First-principles data

neutral Fe atom interacting with a neutral Cs atom in vacuum, most stable electronic state found, E = 0 for the dissociated atoms / scalar-relativistic PBE0 (remark: not checked against measurements) / potential energy of interaction with the atoms 0.7 Å apart 669.2 eV / potential energy of interaction with the atoms 0.8 Å apart 412.3 eV / potential energy of interaction with the atoms 0.9 Å apart 253.4 eV / potential energy of interaction with the atoms 1 Å apart 156.3 eV / potential energy of interaction with the atoms 1.1 Å apart 99.25 eV / potential energy of interaction with the atoms 1.2 Å apart 65.00 eV
neutral Cd atom interacting with a neutral Ta atom in vacuum, most stable electronic state found, E = 0 for the dissociated atoms / scalar-relativistic ωB97M-V (remark: not checked against measurements; lacks spin-orbit coupling, which matters here) / potential energy of interaction with the atoms 1.1 Å apart 164.7 eV / potential energy of interaction with the atoms 1.2 Å apart 107.2 eV / potential energy of interaction with the atoms 1.3 Å apart 70.71 eV / potential energy of interaction with the atoms 1.4 Å apart 47.22 eV / potential energy of interaction with the atoms 1.5 Å apart 31.89 eV / potential energy of interaction with the atoms 1.6 Å apart 21.77 eV
neutral Kr atom interacting with a neutral Cs atom in vacuum, most stable electronic state found, E = 0 for the dissociated atoms / scalar-relativistic ωB97M-V (remark: not checked against measurements) / potential energy of interaction with the atoms 3.5 Å apart 0.083 eV / potential energy of interaction with the atoms 3.75 Å apart 0.038 eV
neutral Ne atom interacting with a neutral Mg atom in vacuum, most stable electronic state found, E = 0 for the dissociated atoms / scalar-relativistic CCSD(T) (remark: not checked against measurements) / potential energy of interaction with the atoms 0.1 Å apart 9082.9 eV / potential energy of interaction with the atoms 0.125 Å apart 6379.6 eV / potential energy of interaction with the atoms 0.15 Å apart 4720.3 eV / potential energy of interaction with the atoms 0.2 Å apart 2853.2 eV / potential energy of interaction with the atoms 0.25 Å apart 1842.4 eV / potential energy of interaction with the atoms 0.3 Å apart 1227.4 eV
an isolated pair of neutral Sb and Xe atoms, lowest electronic state found, relative to the separate atoms / scalar-relativistic LDA (remark: not checked against measurements) / potential energy of interaction with the atoms 2.4 Å apart 1.849 eV / potential energy of interaction with the atoms 2.6 Å apart 1.012 eV / potential energy of interaction with the atoms 2.8 Å apart 0.732 eV / potential energy of interaction with the atoms 3 Å apart 0.374 eV / potential energy of interaction with the atoms 3.25 Å apart 0.086 eV / potential energy of interaction with the atoms 3.5 Å apart -0.030 eV
neutral Ar atom interacting with a neutral Zr atom in vacuum, most stable electronic state found, E = 0 for the dissociated atoms / scalar-relativistic LDA (remark: not checked against measurements) / potential energy of interaction with the atoms 0.25 Å apart 7826.3 eV / potential energy of interaction with the atoms 0.3 Å apart 5138.5 eV / potential energy of interaction with the atoms 0.35 Å apart 3580.2 eV / potential energy of interaction with the atoms 0.4 Å apart 2533.8 eV / potential energy of interaction with the atoms 0.45 Å apart 1799.2 eV / potential energy of interaction with the atoms 0.5 Å apart 1315.1 eV
neutral F atom interacting with a neutral Ca atom in vacuum, most stable electronic state found, E = 0 for the dissociated atoms / scalar-relativistic Hartree-Fock (remark: not checked against measurements) / potential energy of interaction with the atoms 0.9 Å apart 52.43 eV / potential energy of interaction with the atoms 1 Å apart 33.22 eV / potential energy of interaction with the atoms 1.1 Å apart 21.24 eV / potential energy of interaction with the atoms 1.2 Å apart 13.01 eV / potential energy of interaction with the atoms 1.3 Å apart 7.046 eV / potential energy of interaction with the atoms 1.4 Å apart 2.772 eV
neutral Be atom interacting with a neutral Fe atom in vacuum, most stable electronic state found, E = 0 for the dissociated atoms / scalar-relativistic LDA (remark: not checked against measurements) / potential energy of interaction with the atoms 1.4 Å apart 0.247 eV / potential energy of interaction with the atoms 1.5 Å apart -0.718 eV / potential energy of interaction with the atoms 1.6 Å apart -1.281 eV / potential energy of interaction with the atoms 1.8 Å apart -1.497 eV / potential energy of interaction with the atoms 2 Å apart -1.754 eV
neutral As atom interacting with a neutral Sn atom in vacuum, most stable electronic state found, E = 0 for the dissociated atoms / scalar-relativistic r²SCAN (remark: not checked against measurements) / potential energy of interaction with the atoms 0.7 Å apart 799.9 eV / potential energy of interaction with the atoms 0.8 Å apart 489.8 eV / potential energy of interaction with the atoms 0.9 Å apart 298.5 eV / potential energy of interaction with the atoms 1 Å apart 183.4 eV / potential energy of interaction with the atoms 1.1 Å apart 114.9 eV / potential energy of interaction with the atoms 1.2 Å apart 73.22 eV
an isolated pair of neutral Si and Nb atoms, lowest electronic state found, relative to the separate atoms / scalar-relativistic Hartree-Fock (remark: not checked against measurements) / potential energy of interaction with the atoms 0.5 Å apart 1125.8 eV / potential energy of interaction with the atoms 0.6 Å apart 634.9 eV / potential energy of interaction with the atoms 0.7 Å apart 391.5 eV / potential energy of interaction with the atoms 0.8 Å apart 256.4 eV / potential energy of interaction with the atoms 0.9 Å apart 170.8 eV / potential energy of interaction with the atoms 1 Å apart 112.4 eV
neutral Ga atom interacting with a neutral Os atom in vacuum, most stable electronic state found, E = 0 for the dissociated atoms / scalar-relativistic LDA (remark: not checked against measurements; lacks spin-orbit coupling, which matters here) / potential energy of interaction with the atoms 1 Å apart 169.1 eV / potential energy of interaction with the atoms 1.1 Å apart 104.7 eV / potential energy of interaction with the atoms 1.2 Å apart 65.20 eV / potential energy of interaction with the atoms 1.3 Å apart 40.61 eV / potential energy of interaction with the atoms 1.4 Å apart 25.03 eV / potential energy of interaction with the atoms 1.5 Å apart 14.57 eV
neutral Al atom interacting with a neutral Ca atom in vacuum, most stable electronic state found, E = 0 for the dissociated atoms / scalar-relativistic MP2 (remark: not checked against measurements; less sure, as one determinant describes the pair poorly) / potential energy of interaction with the atoms 0.35 Å apart 1654.6 eV
neutral S atom interacting with a neutral Kr atom in vacuum, most stable electronic state found, E = 0 for the dissociated atoms / scalar-relativistic CCSD(T) (remark: not checked against measurements) / potential energy of interaction with the atoms 0.9 Å apart 175.5 eV / potential energy of interaction with the atoms 1 Å apart 118.1 eV / potential energy of interaction with the atoms 1.1 Å apart 78.50 eV / potential energy of interaction with the atoms 1.2 Å apart 51.54 eV / potential energy of interaction with the atoms 1.3 Å apart 33.61 eV / potential energy of interaction with the atoms 1.4 Å apart 21.83 eV
neutral Li atom interacting with a neutral Kr atom in vacuum, most stable electronic state found, E = 0 for the dissociated atoms / scalar-relativistic LDA (remark: not checked against measurements) / potential energy of interaction with the atoms 1.4 Å apart 7.409 eV / potential energy of interaction with the atoms 1.5 Å apart 4.983 eV / potential energy of interaction with the atoms 1.6 Å apart 3.325 eV / potential energy of interaction with the atoms 1.8 Å apart 1.450 eV / potential energy of interaction with the atoms 2 Å apart 0.616 eV / potential energy of interaction with the atoms 2.2 Å apart 0.256 eV
neutral Cr atom interacting with a neutral Rh atom in vacuum, most stable electronic state found, E = 0 for the dissociated atoms / scalar-relativistic CCSD(T) (remark: not checked against measurements; less sure, as one determinant describes the pair poorly) / potential energy of interaction with the atoms 1.6 Å apart 1.993 eV / potential energy of interaction with the atoms 1.8 Å apart -1.058 eV / potential energy of interaction with the atoms 2 Å apart -1.626 eV
neutral C atom interacting with a neutral Cu atom in vacuum, most stable electronic state found, E = 0 for the dissociated atoms / scalar-relativistic PBE0 (remark: not checked against measurements) / potential energy of interaction with the atoms 1.5 Å apart -1.404 eV
neutral Y atom interacting with a neutral Mo atom in vacuum, most stable electronic state found, E = 0 for the dissociated atoms / scalar-relativistic CCSD(T) (remark: not checked against measurements) / potential energy of interaction with the atoms 1.1 Å apart 120.9 eV / potential energy of interaction with the atoms 1.2 Å apart 75.76 eV / potential energy of interaction with the atoms 1.3 Å apart 46.82 eV / potential energy of interaction with the atoms 1.4 Å apart 28.32 eV / potential energy of interaction with the atoms 1.5 Å apart 16.49 eV / potential energy of interaction with the atoms 1.6 Å apart 9.041 eV
neutral C atom interacting with a neutral Pb atom in vacuum, most stable electronic state found, E = 0 for the dissociated atoms / scalar-relativistic PBE0 (remark: not checked against measurements; lacks spin-orbit coupling, which matters here) / potential energy of interaction with the atoms 1.4 Å apart 7.120 eV / potential energy of interaction with the atoms 1.5 Å apart 3.241 eV / potential energy of interaction with the atoms 1.6 Å apart 0.860 eV / potential energy of interaction with the atoms 1.8 Å apart -1.947 eV / potential energy of interaction with the atoms 2 Å apart -2.820 eV
neutral Sn atom interacting with a neutral Os atom in vacuum, most stable electronic state found, E = 0 for the dissociated atoms / scalar-relativistic MP2 (remark: not checked against measurements; lacks spin-orbit coupling, which matters here) / potential energy of interaction with the atoms 1.8 Å apart 6.232 eV / potential energy of interaction with the atoms 2 Å apart -0.117 eV / potential energy of interaction with the atoms 2.2 Å apart -2.240 eV
neutral Ru atom interacting with a neutral Re atom in vacuum, most stable electronic state found, E = 0 for the dissociated atoms / scalar-relativistic ωB97M-V (remark: not checked against measurements) / potential energy of interaction with the atoms 0.8 Å apart 653.2 eV / potential energy of interaction with the atoms 0.9 Å apart 383.0 eV / potential energy of interaction with the atoms 1 Å apart 227.3 eV
neutral B atom interacting with a neutral Mo atom in vacuum, most stable electronic state found, E = 0 for the dissociated atoms / scalar-relativistic r²SCAN (remark: not checked against measurements) / potential energy of interaction with the atoms 0.9 Å apart 56.80 eV / potential energy of interaction with the atoms 1 Å apart 32.99 eV / potential energy of interaction with the atoms 1.1 Å apart 18.90 eV / potential energy of interaction with the atoms 1.2 Å apart 10.47 eV / potential energy of interaction with the atoms 1.3 Å apart 5.153 eV / potential energy of interaction with the atoms 1.4 Å apart 1.817 eV
neutral He atom interacting with a neutral Cu atom in vacuum, most stable electronic state found, E = 0 for the dissociated atoms / scalar-relativistic Hartree-Fock (remark: not checked against measurements) / potential energy of interaction with the atoms 0.25 Å apart 772.4 eV / potential energy of interaction with the atoms 0.3 Å apart 496.0 eV / potential energy of interaction with the atoms 0.35 Å apart 331.6 eV / potential energy of interaction with the atoms 0.4 Å apart 230.1 eV / potential energy of interaction with the atoms 0.45 Å apart 165.2 eV / potential energy of interaction with the atoms 0.5 Å apart 122.0 eV
an isolated pair of neutral Kr and Cd atoms, lowest electronic state found, relative to the separate atoms / scalar-relativistic PBE0 (remark: not checked against measurements) / potential energy of interaction with the atoms 1.3 Å apart 58.94 eV / potential energy of interaction with the atoms 1.4 Å apart 40.47 eV / potential energy of interaction with the atoms 1.5 Å apart 28.07 eV / potential energy of interaction with the atoms 1.6 Å apart 19.64 eV / potential energy of interaction with the atoms 1.8 Å apart 9.878 eV / potential energy of interaction with the atoms 2 Å apart 5.175 eV
neutral Ni atom interacting with a neutral Hg atom in vacuum, most stable electronic state found, E = 0 for the dissociated atoms / scalar-relativistic r²SCAN (remark: not checked against measurements) / potential energy of interaction with the atoms 2.4 Å apart -0.461 eV